Simulation summary

- amorphous SiO₂ surface bearing 4.1 OH groups per nm², reaction O-H* + CoCp(CO)2 → O-Co(CO)2* + CpH (CoCp(CO)2 = dicarbonyl(cyclopentadienyl)cobalt), 1.45 nm² slab cell, gas phase at 10 Pa: transition-state theory on HSE06-D3(BJ)//r2SCAN+rVV10 (remark: r2SCAN+rVV10 missed its lab check on sticking probabilities; a lower path may exist; one patch of a glass that a learned potential made; other bonds change too; the slab has a lower form) Arrhenius activation energy of the reaction from the adsorbed state (250 °C) 1.90 eV, log10 of the rate constant of the reaction from the adsorbed state in s⁻¹ (250 °C) -5.2, log10 of the reverse rate constant in s⁻¹ (250 °C) 5.0, log10 of the reaction probability per collision (250 °C) -14.7
- periclase (magnesia), carbon atom occupying an oxygen lattice site, -2 charge state, 1 × 10²⁰ defects per cm³, excluding phonon scattering by free carriers: HSE06 (partly with r2SCAN force constants) + T-matrix and Boltzmann transport (remark: the same calculation in r2SCAN missed its lab check on dopants that give free carriers; the defect's scattering is probably a little low) reduction of the lattice thermal conductivity at 300 K 15 %, added thermal resistivity at 300 K 3.3 m K/kW
- TiF₄ adsorbed on Al-terminated γ-TiAl(110): detailed balance with unit sticking on optB88-vdW//rev-vdW-DF2 (remark: the same calculation in rev-vdW-DF2 missed its lab check on binding energies) log10 of the desorption rate constant in s⁻¹ (200 °C) -9.9, log10 of the desorption rate constant in s⁻¹ (300 °C) -5.1, log10 of the desorption rate constant in s⁻¹ (400 °C) -1.8
- single Au atom on free-standing ML 1H-TaS₂ with one empty S column: rev-vdW-DF2 (remark: not checked against measurements; leaving the opening costs more) barrier to pass through the sheet from where it lands 1.13 eV
- CH₃CH(CH₃)NC(CH₃)NC(CH₂)CH₃* → CH₃CH(CH₃)NC(CH₃)NC(CH)CH₃* + H* on Al/Ni-terminated NiAl(110): harmonic transition-state theory on optB88-vdW//rev-vdW-DF2 (remark: the same calculation in rev-vdW-DF2 missed its lab check on barriers) log10 of the forward rate constant in s⁻¹ (200 °C) 6.6, log10 of the forward rate constant in s⁻¹ (300 °C) 7.9, log10 of the forward rate constant in s⁻¹ (400 °C) 8.8, log10 of the backward rate constant in s⁻¹ (300 °C, per site at unit coverages) 5.7
- Si vacancy close to the interface of a Si₀.₅Ge₀.₅ epilayer pseudomorphically strained to Si(001), depth 2.0 Å in Si (interface 1), site coordinated by 4 Si: HSE06 (remark: one site in one model; a metastable level; a nearby site is lower; a lower state of another sort isn't counted; this method missed its lab check) vertical level above valence band of Si0.5Ge0.5 (charge 0 to -1) 0.42 eV, relaxation energy after the vertical transition (charge 0 to -1) 0.20 eV, vertical level above valence band of Si0.5Ge0.5 (charge -1 to 0) 0.08 eV, relaxation energy after the vertical transition (charge -1 to 0) 0.14 eV, mass-weighted displacement ΔQ between the charge states (0/-1) 2.9 amu^½ Å
- amorphous phase of In-Ga-Zn-O with 1:1:4 cation stoichiometry, O atom (neighbours Ga at 1.86 Å (which has 4 O), Zn at 2.06 Å (5 O), Zn at 2.07 Å (4 O), Zn at 2.08 Å (4 O); 2.87 Å from the defect) at an O vacancy (charge +1; the missing O was bonded to 3 Zn; nearest metals Zn at 1.9 Å, Zn at 1.9 Å, Zn at 2.5 Å, Zn at 3.0 Å and Zn at 3.0 Å): HSE06 on r2SCAN geometries (remark: a learned potential made the glass; it may ionize in a larger cell; this form is never the stable one in HSE06) net s spin on the atom (in its PAW sphere) 0.005 electrons, net p spin on the atom (in its PAW sphere) 0.030 electrons
- an O vacancy holding two H in amorphous In-Ga-Zn oxide (In:Ga:Zn = 2:1:2), mean over sites: DD-PBE0 (remark: a learned potential made the glass; not checked against measurements) lowest single-hop barrier (charge 0, H moves among the metals) 0.56 eV
- Mo(110) surface with a 1/2 ML (2×1) oxygen overlayer in threefold sites, surface Mo atom (bonded to O and 10 Mo, and to O of the adsorbate; 1.1 Å below the adsorbate-free surface's top heavy atom) beside reacted CF3COOH (split into C2F3O2 (on Mo) and H (on Mo)), coverage = 0.89/nm2: RPBE ΔSCF on r2SCAN+rVV10 geometries (remark: its lab check passed, but had no case like this; other products may be lower) core-level Mo 3d5/2 binding energy (from the Fermi level, calibrated to one measured line) 228.19 eV, core-level Mo 3d5/2 binding-energy shift (relative to the substrate's own line) 0.30 eV
- CO₂ adsorbed on Rh(111) with an O precoverage of 9.9 nm⁻², cell cross-section 1.01 nm^2: rev-vdW-DF2 (remark: the search may have missed a lower arrangement of the layer) net Bader charge on the adsorbate -0.01 e, work function change on adsorption -0.05 eV, highest harmonic wavenumber of the adsorbate 2333 cm-1
- 6-atom silver cluster adsorbed on the hydrogen-passivated 4H-SiC(0001) surface (one H per outermost Si), lowest-energy structure found, unreacted with the surface: PBEsol (remark: the same calculation in r2SCAN+rVV10 missed its lab check; a larger cell may hold a lower, longer shape) binding energy per atom against isolated adatoms (positive if bound) 1.35 eV, energy to detach one atom as an isolated adatom 2.13 eV, energy per atom relative to the bulk metal 1.33 eV, binding energy per atom against free atoms (positive if bound) 1.75 eV, energy to split into adsorbed clusters of 4 and 2 atoms 1.78 eV, energy to split into adsorbed clusters of 3 and 3 atoms 2.45 eV
- L10 CdPt: r2SCAN (remark: not checked against measurements) share of the projected density of states at the Fermi level (Pt s orbitals) 13 %, share of the projected density of states at the Fermi level (Pt p orbitals) 12 %, share of the projected density of states at the Fermi level (Pt d orbitals) 45 %, share of the projected density of states at the Fermi level (Cd s orbitals) 15 %, share of the projected density of states at the Fermi level (Cd p orbitals) 12 %, share of the projected density of states at the Fermi level (Cd d orbitals) 2 %
- an N vacancy near the interface of SiO2 on Si3N4, 6.2 Å into the amorphous Si3N4 from interface 2, at a site bonded to 3 Si: HISS (remark: one site in one model; the same calculation in HSE06 missed its lab check) effective correlation energy U (charge -1) 0.49 eV, effective correlation energy U (charge -2) 0.06 eV
- isolated system of one neutral carbon atom and one neutral cobalt atom, lowest electronic state found, unrestricted calculation: scalar-relativistic r2SCAN expectation value of S² (0.1 Å apart) 3.75, expectation value of S² (0.125 Å apart) 3.75, expectation value of S² (0.15 Å apart) 3.75, expectation value of S² (0.2 Å apart) 3.75, expectation value of S² (0.25 Å apart) 0.77, expectation value of S² (0.3 Å apart) 0.77
- gas-phase dissociative electron attachment e⁻ + SiH2(NMe2)2 → SiH2(NMe2) + NMe2⁻: r2SCAN-D4//ωB97X-D3(BJ) (remark: not checked against measurements) thermochemical threshold energy at 0 K 3.18 eV
- Au adatom on free-standing 1H-MoS₂ monolayer with a θ = 21.8° 5-7 tilt GB featuring Mo-Mo bonds: HSE06+rVV10 on r2SCAN+rVV10 geometries (remark: the same calculation in r2SCAN+rVV10 missed its lab check) binding energy (at its deepest site, against the free atom, positive if bound) 2.56 eV, energy relative to the free atom (at the transition state for passing through) -0.68 eV, energy relative to an adatom on the pristine sheet (at its deepest site) -1.76 eV, energy relative to an adatom on the pristine sheet (at the transition state for passing through) 0.12 eV
- slab model of the monoclinic Hf₀.₅Zr₀.₅O₂ (011) surface (P21/c, free-standing, 8 cation layers), Hf/Zr alternating plane by plane, after adsorption of 2 H₂O per side per 38 Å² cell: one-shot HSE06 on r2SCAN+rVV10 orbitals and geometries (remark: the same calculation in r2SCAN+rVV10 missed its lab check) surface energy (mean of both faces, relative to the crystal and free H2O at 0 K) 0.15 J/m2, energy change from the bare film (per H2O taken up, negative if favorable) -1.642 eV
- complex of one oxygen vacancy and 2 fluorine atoms near the a-HfO₂/a-In₃GaZn₂O₈ interface, in the amorphous HfO₂, 0.0 Å away from interface 2: HSE06 (remark: one site in one model; includes a wider rearrangement of the stack; a lower structure may be missing; not checked against measurements) passivation reaction energy (negative if exothermic) exchanging atoms with F2 molecules (Fermi level at mid-gap of amorphous In3GaZn2O8) -4.65 eV, passivation reaction energy (negative if exothermic) from 2 HF, releasing H2 (Fermi level at mid-gap of amorphous In3GaZn2O8) 1.16 eV
- interstitial H near the a-SiO₂/a-InGaZnO₄ interface, host a-SiO₂, depth from interface 1: 5.7 Å, bonded neighbors: 1 O at q = +1, 1 Si at q = -1: HSE06 (remark: one site in one model) net spin moment (charge state 0) 1 μB, intrinsic atomic orbital (IAO) charge of the H atom (charge state 0) 0.01 e, largest Hirshfeld spin of one atom, on H (charge state 0) 0.88 μB
- hydroxylated α-Al2O3(0001), with 15.3 bridging OH per nm², after adsorbing 0.7 HF per nm², removal of one surface atom as H2O(g), 1.37 nm² cell: RPBE//r2SCAN+rVV10 (remark: not checked against measurements; a rebuilt layer, which a real surface needn't reach; an upper bound) removal energy (at the easiest site found, with any ligands taken from the surface) 0.24 eV
- single Ni atom on unsupported pristine single-layer graphene at 4% equibiaxial tensile strain: HSE06+rVV10 on r2SCAN+rVV10 geometries (remark: the same calculation in r2SCAN+rVV10 missed its lab check) binding energy (at its deepest site, against the free atom, positive if bound) 1.01 eV, energy relative to the free atom (at the transition state for passing through) 3.99 eV
- amorphous TiO₂ surface bearing 4.1 OH groups per nm², reaction O-H* + MoCp2H2 → O-MoH2(C5H5)* + CpH (MoCp2H2 = bis(cyclopentadienyl)dihydridomolybdenum), simulation cell cross-section 1.46 nm²: r2SCAN+rVV10 (remark: one patch of a glass that a learned potential made) length of the new Mo-O bond in the product 1.95 Å
- gas-phase dissociative electron attachment e⁻ + SiH(NHtBu)2 → SiH(NHtBu)⁻ + NHtBu: PBE0-D3(BJ)//ωB97X-D3(BJ) (remark: not checked against measurements) thermochemical threshold energy at 0 K 2.42 eV
- CF₂/(2×2)-O/Ir(111) with a quarter monolayer of fcc-site O, coverage 0.98 per nm², reacted: split into CF (on Ir and O) and F (on Ir), 1 C-F bond opened: r2SCAN+rVV10 (remark: not checked against measurements; other products may be lower) reactive adsorption energy from the gas (negative if exothermic) -3.62 eV